DFT results

We ran MS1 on GaAl₂BN₄ in I-4 (at a pressure of 2 GPa) and found that its calculated direct band gap is 3.635 eV.
We ran DFT-HSE06 on ordered SnS₀.₂₅Se₀.₂₅Te₀.₅ in R3m (biaxial ε_∥ = +2.4%, (11-20) plane) (remark: doubtful: the cells may differ in a second way, such as a distortion that only some of them made, so their differences needn't come from the stated change) and found that its calculated direct band gap is 0.473 eV.
We ran DFT-PBEsol on Ba₂SiO₄ in I4/mmm and found that its calculated direct band gap is 3.213 eV.
When KAlSeTe in I212121 (on the lattice of AgAlSeTe) is calculated with DD-r2SCANH, the calculated direct band gap is 3.768 eV.